First-principles data

Formula	Space group	Functional	Atomic volume [A^3/atom]
D022 TiAl3	I4/mmm	r2SCAN meta-GGA	16
TiSiO4	#88	r2SCAN meta-GGA	9
InGaNAs	Pmc21	vdW-DF3-opt1	19
Au2CdSiTe4	#121	HSE12s	31